First-principles data

Compound & Space group & System & Method & Remark & Result & measured \\
\hline
copper thallium selenide CuTlSe2 & P-4m2, #115 & - & PET-OMAD-S (machine-learned potential) & - & elastic constant C44 28.51 GPa; Poisson's ratio (Hill average) 0.345; longitudinal speed of sound in a polycrystal 3.408 km/s; transverse speed of sound in a polycrystal 1.659 km/s; elastic Debye temperature 189.4 K & - \\
rubidium scandium chloride RbSc2Cl7 & Cmmm, #65 & (001) biaxial strain, ε = +3% & HSE06 hybrid DFT & - & calculated smallest direct gap 3.857 eV & - \\
calcium magnesium vanadium iodide CaMgVI6 & P312, #149 & (0001) biaxial strain, ε = +2% & vdW-DF-cx & - & largest spin moment on one atom 2.814 μB & - \\
bismuth oxysulfide & Pnnm, #58 & - & optB88-vdW & - & volume 18.1 Å³ per atom & - \\
ZnSiN2 & I-42d & -1% biaxial strain in the (001) plane & r2SCAN meta-GGA & - & volume 10.1 Å³ per atom & - \\
tantalum gallium fluoride TaGaF6 & Fm-3m, #225 & - & SevenNet-l3i5 (machine-learned potential) & - & volume 23.0 Å³ per atom & - \\
dihafnium silicide & I4/mcm, #140 & -1% [110] uniaxial strain & r2SCAN meta-GGA & - & lattice constant a 6.535 Å; lattice constant c 5.179 Å; density 11.56 g/cm³; mean distance to the nearest neighbour 2.720 Å; shortest distance from Si to its first shell of neighbours 2.589 Å; longest distance from Si to its first shell of neighbours 2.794 Å & unstrained Hf2Si (tetragonal, I4/mcm): a = 6.48, c = 5.21 Å, density 11.7 g/cm³ (calculated from lattice constants) \\
BGa3Al4N8 & P3m1, #156 & - & DFT (PBEsol) & - & static dielectric constant 12.8 & - \\
Al2ScB2N5 & Imm2, #44 & - & DSH & - & calculated smallest direct gap 3.974 eV & - \\
Ge2BiSbSe5 & Cm & - & WC & doubtful: it includes the strain energy of another functional's geometry & formation energy -0.23 eV per atom & - \\
Ni2Ag2AsP & P4mm, #99 & cell parameters taken from Rh2Ni2AsP & MS-PBEl & - & calculated band gap 0.00 eV & - \\
intermetallic PdNi2AgSn2 & Cmmm, #65 & (100) biaxial strain, ε = +2.4% & AM05 & - & volume 17.8 Å³ per atom & - \\